surface reaction CH2CHO_ads → CH2CO_ads + H_ads on single-crystal Ru(0001) by RPBE//rev-vdW-DF2 (remark: not checked against measurements) -> ΔE_rxn (species adsorbed separately) -0.32 eV
cyclo[C(CHCH)CCCHCHCH]_ads → cyclo[C(CHC)CCCHCHCH]_ads + H_ads at the molybdenum (321) surface by r2SCAN+rVV10//rev-vdW-DF2 (remark: not checked against measurements) -> ΔE_rxn (species adsorbed separately) -0.57 eV
RuAl(110) surface carrying 1.0 F atoms per nm² on its terrace, etch step *AlF + *F → AlF2(g) (the Al is an adatom, and takes F from the terrace), cell area 1.00 nm² by rev-vdW-DF2//r2SCAN+rVV10 (remark: not checked against measurements; its electronic state is in doubt; r2SCAN+rVV10's magnetism here may be an artefact) -> energy change of the surface reaction up to the adsorbed products, without desorption -0.46 eV
amorphous SiO2 with 4.1 OH per 100 Å² of surface, reaction [C4H10O2Si]H* + MoO2Cl2 → [C4H10O2Si]MoO2Cl* + HCl at a full inhibitor layer of butyltrihydroxysilane (bound by Si(nBu)(OH)3 + H* → SiC4H11O2* + H2O; 2.8 per nm²), less one molecule per cell,, supercell area of 1.45 nm² by rev-vdW-DF2//r2SCAN+rVV10 (remark: not checked against measurements; one patch of a glass that a learned potential made; the slab has a lower form) -> ΔE_rxn (separated reactants → adsorbed products) -0.57 eV